Calculated properties

r²SCAN gives CuGeAsS [I2₁2₁2₁] an energy of formation of -0.18 eV/atom.

r²SCAN predicts that the (001) surface of NbZn5 [P4/mmm] has a work function of 4.37 eV.

r²SCAN predicts that the O interstitial (Oᵢ) in V₃B₂ [P4/mbm] has a binding energy of one added O atom of 1.87 eV, a volume that one added O atom takes up of 7.1 Å³ and a change of the cell's net moment with one O atom added of 0.00 μB.

GGA-PBEsol gives Pb₇ZnGa₁₆Te₁₆Se₁₆ [P1] a shear modulus of 16 GPa and a Young's modulus of 41 GPa.

r²SCAN predicts that Ta₄Nb₂Fe₇ [R3̄m] has a largest atomic moment of 2.71 μB, a magnetisation of 0.00 T, a size of the spin polarisation at Fermi level of 0.00 % and a lead of parallel spins over the best other order of -15 meV per magnetic atom.

r²SCAN predicts that Gd₂HfN₃ [C2/m] (remark: 98% if the elements aren't told apart) has a share of the equilibrium shape on its main form of face of 66 %.

HSE gives GaAlAsP [R3m] a theoretical least direct gap of 2.10 eV.

r²SCAN predicts that Ta₄Cu₃ [P6/mmm] has a shear modulus of 95 GPa and a Young's modulus of 246 GPa.

r²SCAN+rVV10 gives a (101̄2) slab of Y₅Ge₃C [P6₃/mcm] a work function of 3.41 eV.

r²SCAN gives YGe₆₄ [P4̄3m] a shear modulus of 34 GPa and a Young's modulus of 86 GPa.

the study of a defect (r²SCAN, against HSE06's band edges, with one trapped carrier's self-interaction removed) predicts that a Ca vacancy (V_Ca) in CaY₂O₄ [Fd3̄m] has a defect's formation energy in mid-gap, under the growth that favours it of 1.82 eV.

HSE predicts that ZrTi₂O₆ [P3̄1m] has a theoretical band gap of 4.29 eV.

an optimally tuned hybrid with spin-orbit coupling gives MgZnSnO₄ [Imma] a theoretical band gap of 4.96 eV.

r²SCAN+rVV10 predicts that sodium tellurate(VI) (Na₂TeO₄) [Pbcn] has a shear modulus of 36 GPa and a Young's modulus of 93 GPa.

GW (G0W0 from r²SCAN) predicts that Ba2CaO3 [P-3m1] (start: r²SCAN) has a theoretical band gap of 4.27 eV.

r²SCAN+rVV10 predicts that Li₄MgSb₂ [R3̄m] has a bulk modulus of 36 GPa.